First-principles data

Crystal & Space group & Functional & Result \\
\hline
PbSn$_{2}$Ti$_{3}$Zr$_{3}$ & #189 & HISS+SOC & density of states N(E) averaged over approximately E$_{F}$ ± 0.2 eV 0.466 states/eV per atom \\
Nb$_{2}$PtZr & #40 & HSE06 & density of states N(E) averaged over approximately E$_{F}$ ± 0.2 eV 0.415 states/eV per atom \\
Ta3Ru2 & R-3m & r2SCAN & density of states N(E) averaged over approximately E$_{F}$ ± 0.2 eV 0.884 states/eV per atom \\
Mg$_{2}$TiZn & #123 & HSE06 & density of states N(E) averaged over approximately E$_{F}$ ± 0.2 eV 0.508 states/eV per atom; average Fermi velocity 4.886 10⁵ m/s \\